Relaxed structures from a DFT study of these cases:
- an O vacancy with added 2 H near the interface of amorphous ZrO2 on amorphous Al2O3
- an O vacancy near the interface of amorphous ZrO2 on amorphous Al2O3

They can include metastable forms and reference structures, such as a clean host or a free molecule. Learned potentials proposed many of the starting structures, and made any amorphous part.

A periodic cell (Al52H2O157Zr40, charge +1, net moment 1 μB), relaxed in r2SCAN:
251
Lattice="11 0 0 0 11 0 0 0 23.5601" pbc="T T T"
O 0.694 4.5 0.132
Zr 0.004 6.55 0.147
Al 3.266 7.123 0.086
Zr 4.608 2.235 0.431
Zr 1.101 9.453 0.383
O 9.598 3.079 0.51
O 3.711 5.393 0.543
O 7.083 7.255 0.474
O 2.296 0.138 0.576
Zr 8.121 1.773 0.839
O 10.091 8.277 1.036
Zr 8.031 8.907 1.065
Zr 4.472 9.969 1.054
O 1.659 7.53 1.262
O 4.367 7.752 1.417
O 8.602 10.922 1.415
O 7.413 4.975 1.582
O 0.835 1.932 1.657
O 6.309 9.811 1.754
Zr 5.323 5.766 1.884
O 4.339 1.044 1.994
O 4.979 3.644 2.012
O 10.203 5.854 2.099
Zr 10.994 3.798 2.157
O 0.748 9.782 2.391
O 6.952 1.592 2.603
O 3.314 9.847 2.712
Zr 2.06 0.58 2.763
O 1.6 4.298 3.09
Zr 10.611 8.029 3.054
O 8.491 8.912 3.112
Zr 2.937 7.901 3.239
Zr 8.268 5.318 3.393
O 3.908 6.11 3.366
O 6.626 6.678 3.375
Zr 7.417 10.752 3.471
Zr 5.168 2.355 3.595
O 9.48 3.584 3.565
O 1.209 7.041 3.926
O 3.257 1.605 4.095
O 9.07 0.731 4.18
O 6.933 3.906 4.227
O 9.366 6.925 4.392
O 6.022 9.525 4.424
O 0.962 0.721 4.469
Zr 2.666 4.96 4.62
O 4.403 3.874 4.722
Zr 7.439 7.916 4.872
Zr 8.348 2.488 5.02
O 10.861 8.944 4.967
O 3.386 8.356 5.142
O 6.481 1.417 5.158
Zr 10.373 10.818 5.521
O 8.403 9.69 5.621
O 1.812 3.374 5.684
O 7.51 5.954 5.721
Zr 2.318 1.382 5.971
Zr 5.811 4.739 6.011
Zr 10.915 7.132 6.05
Zr 4.751 9.431 6.095
O 4.143 0.402 6.203
O 1.605 5.899 6.168
O 10.002 1.927 6.294
O 10.192 5.162 6.305
O 4.166 5.92 6.404
O 6.474 8.283 6.645
O 7.706 3.431 6.732
O 1.26 10.852 6.781
O 4.859 3.273 7.243
Zr 0.732 4.122 7.239
Zr 5.733 1.409 7.393
Zr 8.483 5.23 7.542
O 1.071 8.07 7.464
Zr 7.774 9.669 7.584
O 9.874 10.421 7.561
O 7.748 0.788 7.691
Zr 2.894 6.886 7.652
O 9.352 7.315 7.662
O 3.718 8.744 7.92
O 5.784 10.348 7.854
O 1.506 2.302 7.961
O 6.423 5.286 8.01
Zr 9.502 1.611 8.272
O 10.005 3.731 8.434
Zr 0.683 9.869 8.446
O 1.529 5.473 8.563
O 3.928 0.994 8.733
Zr 5.135 4.201 9.107
O 6.132 2.338 9.25
O 4.045 6.045 9.41
Zr 4.263 10.081 9.443
O 8.328 9.235 9.522
O 10.808 0.653 9.584
O 8.608 5.566 9.586
Zr 2.338 1.811 9.761
O 3.251 3.66 9.847
O 2.143 10.465 9.77
Zr 9.468 7.45 9.869
O 5.732 8.413 10.01
O 0.045 8.71 10.071
O 8.869 2.254 10.154
O 2.317 7.475 10.372
Zr 2.147 5.366 10.495
O 5.858 10.898 10.535
O 0.843 3.734 10.606
Zr 9.691 4.089 10.596
O 5.805 3.989 11.102
O 10.71 6.093 11.071
Zr 4.369 7.404 11.085
Zr 5.959 1.782 11.17
Zr 7.116 9.452 11.187
O 3.96 1.563 11.421
O 3.671 9.302 11.406
Zr 10.032 0.891 11.497
O 8.351 7.686 11.554
Zr 1.552 9.065 11.555
O 1.41 1.457 11.67
O 7.917 0.644 11.97
H 6.251 6.591 12.146
O 8.38 4.549 12.196
Al 6.681 4.988 12.17
O 3.354 5.918 12.208
O 10.255 2.739 12.281
Al 0.973 3.148 12.316
O 10.871 10.16 12.294
Al 2.875 1.248 12.825
Al 10.907 6.292 12.834
O 1.21 7.498 13.015
O 0.814 4.792 13.144
O 6.342 2.218 13.287
Al 7.9 7.503 13.264
O 7.425 9.227 13.271
O 2.087 10.493 13.336
O 2.29 2.876 13.517
H 6.418 3.162 13.578
Al 8.043 1.356 13.659
O 9.29 6.382 13.732
Al 2.8 6.612 13.79
O 4.247 0.62 13.888
O 9.752 0.756 13.86
O 6.669 4.694 13.954
Al 0.298 10.709 14.038
Al 8.503 4.617 14.131
O 3.576 8.22 14.101
Al 3.519 10.009 14.367
O 8.636 2.875 14.475
O 4.467 5.98 14.65
Al 1.577 4.064 14.795
O 7.063 0.464 14.854
Al 5.489 1.352 14.891
O 6.888 7.356 14.865
Al 6.957 9.703 14.897
O 0.829 1.211 15.048
Al 10.226 2.156 15.066
O 2.017 5.805 15.231
Al 4.955 7.633 15.168
Al 5.476 4.747 15.294
O 10.834 3.884 15.406
O 5.24 9.511 15.367
O 10.808 9.666 15.385
O 5.217 3.014 15.536
O 2.948 10.663 15.922
O 8.43 5.25 15.952
O 8.26 9.181 15.957
Al 2.166 1.279 16.203
O 2.357 3.145 16.156
Al 8.243 7.335 16.164
O 10.013 7.093 16.415
O 9.651 1.271 16.501
Al 10.249 5.191 16.588
Al 9.356 10.465 16.564
O 5.167 0.88 16.749
Al 0.08 8.486 16.677
O 4.42 7.508 16.852
Al 2.217 6.219 16.978
O 5.896 4.949 17.07
Al 4.347 10.284 17.062
Al 5.477 2.534 17.262
O 1.649 7.91 17.319
O 7.226 2.848 17.529
Al 7.671 4.656 17.51
O 0.708 5.473 17.531
O 7.379 7.196 17.714
O 8.043 0.03 17.837
Al 8.535 1.706 17.761
O 10.389 9.733 17.816
O 2.511 1.497 17.91
Al 2.536 3.352 17.94
O 3.212 5.178 18.02
Al 5.665 7.746 18.04
O 9.549 4.341 18.06
O 5.634 9.521 18.148
O 3.058 10.063 18.38
O 4.408 3.152 18.556
Al 4.912 5.038 18.623
Al 2.177 8.654 18.852
Al 7.025 10.216 18.971
O 1.161 3.527 19.11
Al 0.156 5.042 19.221
O 9.127 2.082 19.344
O 7.618 5.111 19.251
Al 2.683 0.487 19.448
O 5.329 6.648 19.359
Al 10.709 10.374 19.438
Al 8.024 6.925 19.482
O 9.762 6.818 19.642
O 0.864 0.63 19.741
O 7.691 8.802 19.747
Al 8.809 3.849 19.792
O 0.71 8.977 19.816
O 1.153 6.234 20.134
O 3.064 7.918 20.157
O 6.692 0.446 20.262
O 2.75 2.003 20.442
Al 0.994 2.307 20.387
O 5.314 4.46 20.408
Al 3.967 3.224 20.576
Al 0.032 7.542 20.58
O 9.437 10.787 20.563
Al 8.257 1.299 20.733
O 10.264 4.248 20.725
O 3.734 10.632 20.762
Al 2.697 6.309 21.01
O 7.835 3.063 21.082
Al 5.696 6.078 21.183
O 7.272 6.911 21.198
O 2.964 4.519 21.341
Al 5.262 0.281 21.446
Al 3.95 8.874 21.395
Al 7.236 8.642 21.457
O 5.059 2.229 21.579
O 5.658 9.355 21.677
Al 6.367 3.446 21.875
O 4.308 6.947 21.944
O 0.418 2.4 22.084
O 0.041 8.055 22.28
Al 9.502 10.622 22.324
O 8.434 1.002 22.493
Al 10.314 3.841 22.55
O 6.325 5.055 22.602
O 1.926 6.344 22.647
O 8.392 9.284 22.601
O 9.376 5.481 22.931
O 3.093 8.916 23.043
Al 2.458 4.534 23.109
O 0.042 10.948 23.064
O 5.07 0.34 23.218
O 2.731 2.759 23.424
Al 1.238 1.517 23.486
O 6.558 2.681 23.52
Al 7.709 5.698 23.51

A periodic cell (Al52H2O157Zr40, charge +2), relaxed in r2SCAN:
251
Lattice="11 0 0 0 11 0 0 0 23.5601" pbc="T T T"
O 0.718 4.511 0.101
Zr 0.017 6.54 0.167
Zr 1.125 9.476 0.306
Zr 4.623 2.236 0.43
O 2.327 0.144 0.509
O 9.617 3.078 0.501
O 3.828 5.373 0.51
O 6.973 7.203 0.493
Zr 8.118 1.79 0.794
O 9.899 8.171 1.004
Zr 4.421 9.997 1.042
Zr 7.942 8.868 1.052
O 1.388 7.632 1.44
O 4.321 7.745 1.438
O 8.52 10.916 1.403
O 0.853 1.922 1.625
O 7.452 4.953 1.554
O 6.23 9.777 1.791
Zr 5.395 5.738 1.902
O 4.319 1.031 1.995
O 5.008 3.635 2.023
Zr 0.002 3.776 2.147
O 10.2 5.75 2.073
O 0.593 9.952 2.253
O 6.955 1.631 2.574
O 3.196 9.819 2.677
Zr 2.019 0.591 2.755
Zr 10.652 8.16 2.925
O 1.653 4.291 3.022
O 8.482 8.968 3.114
Zr 2.968 7.868 3.243
Zr 8.355 5.334 3.333
O 3.949 6.097 3.375
O 6.696 6.667 3.376
Zr 7.402 10.788 3.378
Zr 5.174 2.334 3.603
O 9.531 3.566 3.604
O 1.204 7.036 3.951
O 3.27 1.582 4.114
O 7.001 3.955 4.228
O 8.989 0.665 4.342
O 9.441 6.962 4.317
O 0.957 0.749 4.485
O 6.13 9.612 4.515
Zr 2.705 4.887 4.576
O 4.444 3.869 4.71
O 0.005 9.05 4.813
Zr 7.5 7.937 4.892
Zr 8.351 2.521 5.07
O 3.445 8.354 5.139
O 6.452 1.512 5.172
O 1.763 3.359 5.636
Zr 10.412 10.798 5.561
O 7.551 6.016 5.792
Zr 0.094 7.143 5.774
O 8.64 9.413 5.81
Zr 2.35 1.4 5.983
Zr 5.87 4.748 5.979
O 1.657 5.845 6.114
Zr 4.786 9.419 6.159
O 4.188 0.384 6.26
O 10.074 2.058 6.338
O 4.189 5.896 6.437
O 10.17 5.418 6.465
O 7.726 3.509 6.748
O 6.47 8.298 6.671
O 1.325 10.853 6.792
O 4.882 3.22 7.155
Zr 0.668 4.136 7.182
Zr 5.782 1.377 7.398
O 1.005 8.041 7.387
O 7.813 0.753 7.575
Zr 2.888 6.873 7.628
O 9.96 10.463 7.631
Zr 8.406 5.333 7.654
Zr 7.849 9.552 7.68
O 1.532 2.378 7.948
O 6.372 5.301 8.009
O 8.916 7.424 8.045
O 3.713 8.739 7.99
O 5.834 10.328 7.987
Zr 9.53 1.599 8.262
Zr 0.77 9.842 8.442
O 9.946 3.853 8.493
O 1.535 5.438 8.525
O 3.892 0.997 8.79
Zr 5.035 4.147 8.987
O 6.101 2.342 9.24
O 4.023 6.054 9.353
Zr 4.295 10.134 9.515
O -0.001 0.761 9.554
O 8.449 9.507 9.686
Zr 2.217 1.766 9.774
O 2.174 10.448 9.83
O 3.22 3.658 9.85
O 8.299 5.517 9.882
Zr 9.458 7.547 9.997
O 8.918 2.178 10.137
O 0.062 8.739 10.076
O 2.281 7.452 10.289
O 5.826 8.451 10.272
Zr 2.095 5.33 10.46
O 0.856 3.672 10.628
Zr 9.736 3.994 10.634
O 5.772 0.002 10.735
O 5.856 4.197 10.931
O 10.682 6.069 11.04
Zr 4.288 7.34 10.962
Zr 5.73 1.961 11.238
Al 7.178 5.246 11.287
Zr 7.216 9.68 11.264
O 3.646 9.192 11.438
Zr 10.127 0.835 11.487
O 3.794 1.655 11.457
Zr 1.54 9.028 11.603
O 8.381 7.816 11.651
O 1.329 1.413 11.76
O 8.092 0.482 11.988
O 8.426 4.475 12.217
O 3.329 5.963 12.167
H 6.442 6.497 12.175
O 10.235 2.715 12.263
O 10.878 10.098 12.323
Al 0.95 3.135 12.368
Al 10.846 6.272 12.836
Al 2.799 1.231 12.9
O 1.175 7.465 12.993
O 0.77 4.786 13.141
O 6.376 2.19 13.166
O 6.994 9.084 13.239
Al 7.714 7.405 13.266
O 2.08 10.463 13.36
Al 8.052 1.392 13.6
O 2.268 2.889 13.55
H 6.496 3.721 13.595
O 9.208 6.359 13.708
Al 2.795 6.598 13.793
O 4.223 0.617 13.883
O 9.789 0.766 13.854
O 6.664 4.609 14.038
Al 8.468 4.6 14.124
O 3.559 8.208 14.115
Al 0.296 10.7 14.068
Al 3.52 9.999 14.403
O 8.661 2.868 14.474
O 4.425 5.954 14.627
Al 5.527 1.43 14.745
O 7.063 0.465 14.788
Al 1.565 4.067 14.834
O 6.821 7.241 14.904
Al 6.873 9.729 14.889
O 0.846 1.205 15.06
Al 10.229 2.143 15.084
O 1.991 5.812 15.236
Al 4.919 7.596 15.193
Al 5.428 4.734 15.311
O 10.843 3.87 15.436
O 5.193 9.482 15.422
O 10.796 9.651 15.396
O 5.162 3.001 15.523
O 8.231 9.155 15.846
O 2.933 10.666 15.94
O 8.437 5.241 15.959
Al 8.226 7.299 16.134
Al 2.173 1.284 16.222
O 2.36 3.15 16.175
O 10.001 7.087 16.4
O 9.643 1.234 16.493
Al 9.326 10.429 16.529
Al 10.248 5.189 16.6
O 5.188 0.857 16.742
Al 0.065 8.471 16.689
O 4.371 7.432 16.867
Al 2.231 6.234 16.989
O 5.88 4.942 17.067
Al 4.341 10.306 17.071
Al 5.459 2.501 17.239
O 1.642 7.92 17.327
O 7.213 2.838 17.506
Al 7.657 4.642 17.496
O 0.703 5.503 17.55
Al 8.504 1.672 17.729
O 7.372 7.201 17.699
O 10.337 9.706 17.815
O 7.998 10.996 17.781
O 2.499 1.502 17.927
Al 2.53 3.356 17.953
O 3.195 5.172 18.045
Al 5.645 7.714 18.024
O 9.551 4.338 18.069
O 5.598 9.483 18.154
O 3.051 10.072 18.398
O 4.399 3.138 18.544
Al 4.9 5.012 18.614
Al 2.167 8.665 18.855
Al 6.996 10.202 18.941
O 1.152 3.541 19.114
Al 0.14 5.055 19.232
O 7.613 5.108 19.242
O 9.117 2.046 19.308
O 5.328 6.624 19.352
Al 10.686 10.371 19.421
Al 2.661 0.497 19.454
Al 8.036 6.926 19.455
O 9.772 6.813 19.642
O 0.84 0.63 19.736
O 7.7 8.805 19.716
Al 8.803 3.822 19.762
O 0.697 8.981 19.817
O 6.679 0.435 20.238
O 1.125 6.218 20.216
O 3.046 7.915 20.166
Al 0.963 2.312 20.373
O 5.305 4.435 20.395
O 2.721 2.01 20.456
Al 3.945 3.223 20.582
Al 0.021 7.554 20.598
O 9.419 10.764 20.561
Al 8.249 1.277 20.703
O 10.246 4.218 20.717
O 3.716 10.649 20.776
O 7.818 3.031 21.038
Al 2.689 6.314 21.026
Al 5.742 6.057 21.127
O 7.295 6.924 21.181
Al 5.263 0.29 21.438
O 2.966 4.539 21.363
Al 7.231 8.656 21.413
Al 3.955 8.902 21.355
O 5.04 2.22 21.58
O 5.656 9.366 21.642
Al 6.36 3.436 21.831
O 4.371 6.947 21.901
O 0.422 2.4 22.081
O 0.079 8.078 22.306
Al 9.479 10.604 22.32
O 8.425 0.997 22.474
Al 10.327 3.848 22.535
O 6.367 5.043 22.543
O 8.346 9.281 22.608
O 2.01 6.403 22.739
O 9.389 5.494 22.918
O 3.141 8.892 23.04
O 0.029 10.945 23.039
Al 2.493 4.548 23.132
O 5.105 0.338 23.223
O 2.752 2.774 23.434
Al 1.264 1.531 23.455
O 6.558 2.697 23.495
Al 7.714 5.697 23.474
Al 3.504 7.092 23.526

A periodic cell (Al52H2O157Zr40, charge +2), relaxed in r2SCAN:
251
Lattice="11 0 0 0 11 0 0 0 23.5601" pbc="T T T"
O 0.677 4.496 0.133
Zr 10.989 6.547 0.15
Al 3.246 7.124 0.105
Zr 4.602 2.229 0.421
Zr 1.095 9.453 0.379
O 9.588 3.075 0.514
O 7.048 7.25 0.467
O 2.295 0.133 0.578
O 3.695 5.4 0.564
Zr 8.115 1.765 0.827
O 10.074 8.279 1.042
Zr 8.011 8.894 1.073
Zr 4.462 9.965 1.06
O 1.631 7.54 1.284
O 4.35 7.76 1.432
O 8.578 10.913 1.429
O 7.414 4.988 1.57
O 0.829 1.924 1.657
O 6.292 9.798 1.78
Zr 5.331 5.771 1.869
O 4.325 1.051 1.992
O 4.984 3.648 1.994
Zr 10.988 3.784 2.145
O 10.19 5.851 2.106
O 0.743 9.806 2.388
O 6.956 1.598 2.609
O 3.317 9.851 2.74
Zr 2.067 0.58 2.761
O 1.616 4.306 3.043
Zr 10.639 8.046 3.042
O 8.488 8.923 3.122
Zr 2.97 7.917 3.283
Zr 8.29 5.343 3.363
O 3.937 6.132 3.387
O 6.643 6.701 3.366
Zr 7.421 10.761 3.458
Zr 5.177 2.363 3.58
O 9.483 3.594 3.566
O 1.241 7.052 3.929
O 3.313 1.54 4.134
O 9.06 0.741 4.209
O 6.94 3.924 4.202
O 9.389 6.952 4.391
O 0.961 0.756 4.453
O 6.029 9.572 4.476
Zr 2.651 4.97 4.581
O 4.393 3.886 4.687
Zr 7.447 7.935 4.872
Zr 8.353 2.511 5.017
O 10.898 8.964 4.954
O 6.464 1.458 5.183
O 3.42 8.361 5.227
Zr 10.405 10.83 5.508
O 1.786 3.381 5.627
O 8.459 9.671 5.637
O 7.519 5.984 5.701
Zr 5.826 4.754 5.944
Zr 2.334 1.41 5.962
Zr 10.901 7.139 6.034
O 1.583 5.897 6.146
Zr 4.776 9.466 6.167
O 10.046 1.988 6.289
O 10.174 5.168 6.289
O 4.138 0.438 6.391
O 4.155 5.902 6.412
O 7.68 3.466 6.714
O 6.496 8.327 6.676
O 1.29 10.862 6.75
O 4.856 3.292 7.189
Zr 0.723 4.113 7.187
Zr 5.796 1.473 7.41
O 1.091 8.092 7.434
Zr 8.478 5.252 7.532
O 7.801 0.82 7.645
Zr 2.883 6.923 7.595
Zr 7.822 9.705 7.572
O 9.929 10.461 7.58
O 9.374 7.324 7.66
O 1.612 2.329 7.933
O 6.42 5.364 7.952
O 3.774 8.751 8.016
O 5.841 10.39 7.964
Zr 9.566 1.615 8.254
O 10.012 3.739 8.435
Zr 0.761 9.887 8.426
O 1.533 5.457 8.532
O 4.136 1.133 9.049
Zr 5.097 4.299 8.985
O 6.24 2.526 9.195
O 4.021 6.112 9.351
O 10.996 0.747 9.543
O 8.379 9.264 9.501
Zr 4.334 10.136 9.524
O 8.596 5.586 9.581
O 2.225 10.537 9.721
Zr 2.214 1.796 9.822
O 3.256 3.668 9.837
Zr 9.496 7.45 9.864
O 0.061 8.749 10.047
O 8.942 2.179 10.144
O 2.249 7.438 10.341
O 5.778 8.48 10.299
Zr 2.088 5.309 10.455
O 0.85 3.643 10.616
Zr 9.645 4.052 10.586
O 5.845 10.986 10.772
Zr 5.517 1.932 10.981
O 5.655 4.175 11.045
O 10.728 6.053 11.046
Zr 4.245 7.374 10.982
Zr 7.299 9.61 11.201
O 3.589 9.238 11.42
Zr 10.149 0.88 11.48
O 3.653 1.619 11.511
O 8.474 7.796 11.591
Zr 1.492 9.008 11.606
O 1.255 1.407 11.801
O 8.194 0.343 11.964
O 8.342 4.537 12.147
Al 6.657 4.949 12.172
O 3.344 5.948 12.179
O 10.183 2.77 12.292
H 6.393 6.598 12.254
O 10.864 10.093 12.32
Al 0.901 3.157 12.376
Al 10.853 6.274 12.827
O 6.465 2.146 12.912
Al 2.72 1.212 12.966
O 1.173 7.474 13.018
O 0.791 4.806 13.152
Al 7.789 7.399 13.206
O 7.05 9.057 13.183
H 6.437 3.015 13.371
O 2.053 10.44 13.389
Al 8.054 1.306 13.544
O 2.213 2.878 13.572
O 9.225 6.326 13.709
Al 2.786 6.572 13.796
O 4.186 0.609 13.915
O 9.778 0.75 13.869
O 6.642 4.626 13.925
Al 8.469 4.557 14.127
O 3.574 8.177 14.108
Al 0.269 10.668 14.069
Al 3.496 9.965 14.408
O 8.587 2.816 14.456
O 4.441 5.917 14.634
O 7.008 0.419 14.715
Al 1.543 4.05 14.845
Al 6.88 9.652 14.84
O 6.833 7.29 14.886
Al 5.431 1.221 14.972
O 0.823 1.174 15.076
Al 10.19 2.118 15.075
O 1.997 5.789 15.247
Al 4.932 7.568 15.191
Al 5.457 4.672 15.256
O 10.797 3.851 15.408
O 5.192 9.491 15.403
O 10.78 9.623 15.403
O 5.247 2.924 15.468
O 8.397 5.201 15.942
O 8.224 9.158 15.858
O 2.928 10.64 15.957
Al 8.202 7.303 16.141
Al 2.135 1.251 16.248
O 2.343 3.122 16.187
O 9.971 7.06 16.407
O 9.62 1.22 16.501
Al 9.317 10.415 16.548
Al 10.214 5.164 16.594
Al 0.045 8.443 16.698
O 5.159 0.849 16.784
O 4.388 7.444 16.865
O 5.852 4.854 17.049
Al 2.201 6.198 17
Al 4.311 10.259 17.107
Al 5.466 2.537 17.249
O 1.622 7.886 17.333
O 7.215 2.804 17.524
Al 7.647 4.607 17.498
O 0.678 5.452 17.531
O 7.347 7.176 17.701
Al 8.507 1.65 17.763
O 10.331 9.687 17.823
O 7.994 10.976 17.812
O 2.495 1.472 17.943
Al 2.52 3.328 17.97
Al 5.635 7.713 18.047
O 9.523 4.309 18.058
O 3.184 5.153 18.05
O 5.594 9.482 18.172
O 3.023 10.04 18.408
O 4.391 3.123 18.556
Al 4.891 5 18.631
Al 2.145 8.628 18.869
Al 6.996 10.18 18.98
O 1.133 3.508 19.119
Al 0.127 5.025 19.227
O 7.583 5.078 19.234
O 9.105 2.04 19.339
O 5.313 6.611 19.363
Al 10.677 10.349 19.435
Al 2.655 0.464 19.48
Al 7.996 6.891 19.476
O 9.736 6.78 19.635
O 0.833 0.605 19.753
Al 8.783 3.815 19.78
O 7.664 8.763 19.752
O 0.675 8.952 19.819
O 1.125 6.213 20.148
O 3.041 7.897 20.168
O 6.672 0.418 20.264
Al 0.959 2.287 20.393
O 5.29 4.43 20.419
O 2.717 1.987 20.464
Al 3.936 3.205 20.602
Al 10.996 7.517 20.582
O 9.405 10.753 20.561
Al 8.235 1.271 20.735
O 10.231 4.22 20.722
O 3.715 10.614 20.782
Al 2.671 6.296 21.022
O 7.807 3.035 21.069
Al 5.668 6.056 21.189
O 7.257 6.875 21.207
O 2.945 4.511 21.36
Al 3.935 8.852 21.403
Al 5.25 0.256 21.455
Al 7.218 8.611 21.467
O 5.035 2.207 21.595
O 5.643 9.333 21.682
Al 6.347 3.431 21.867
O 4.29 6.936 21.953
O 0.4 2.391 22.093
O 0.011 8.042 22.28
Al 9.491 10.595 22.32
O 8.431 0.983 22.494
Al 10.299 3.834 22.547
O 6.296 5.035 22.61
O 8.371 9.266 22.611
O 1.91 6.345 22.664
O 9.364 5.479 22.928
Al 2.445 4.532 23.128
O 3.078 8.909 23.053
O 0.031 10.937 23.06
O 5.079 0.324 23.23
O 2.721 2.757 23.434
Al 1.232 1.513 23.485
O 6.555 2.669 23.514
Al 7.69 5.701 23.484
